Calculated properties

With AM05, we obtain for V_Pt[0] (next to 6 Ag and 6 Pt) in Pt7Ag5 (space group C2/m) (36-atom cell) a density of states N(E) averaged over approximately E_F ± 0.4 eV of 0.735 states/eV per atom. Calculations on BeZnTe2 (space group Cm) with MACE-MPA-0 (machine-learned potential) yield a bulk elastic modulus of 57 GPa.